First-principles data

Compound  Case  Method  Substitution energy [eV]
alpha-yttrium sulfofluoride  As(S), 1 in 8  HSE06  3.38